Task: estimate the r2SCAN meta-GGA result for intermetallic YRhAu2 in I4/mmm.
Answer: energy of formation -0.7 eV/atom

Task: estimate the SCAN result for a neutral Ge vacancy in Nb2BGe in P63/mmc (32-atom supercell, referenced to the pure elements) (remark: doubtful: it includes the strain energy of another functional's geometry).
Answer: defect formation energy 2.7 eV

Q: What does HSEsol give for a (001)-oriented surface of hafnium antimonide Hf2Sb in I4/mmm (14.2 Å thick)?
A: The work function is 4.2 eV.

Q: What does WC give for Nb replacing Ti in δ′-Ti2N in I41/amd (Nb doping level: 12.5%)?
A: The density of states within about 0.4 eV of the Fermi level is 0.531 states/eV per atom.

Task: estimate the rVV10 result for the rubidium barium rhodium fluoride RbBaRhF6 in F-43m (remark: doubtful: it includes the strain energy of another functional's geometry).
Answer: energy of formation -2.8 eV/atom

Task: estimate the SG4 result for a (010)-oriented surface of zirconium nickel sulfide Zr2NiS4 in Cm (7.3 Å thick).
Answer: calculated band gap 0.6 eV

Q: What does r²SCAN+rVV10 give for a (11-20)-oriented surface of In4AlN3P2 in R3m (3.7 Å thick)?
A: The surface energy is 0.6 J/m2.

Task: estimate the HSE06 hybrid DFT result for a (110)-oriented surface of intermetallic Mn2Fe3Pt2Ni3 in P4mm (7.3 Å thick) (remark: not the ground state).
Answer: calculated band gap 0.0 eV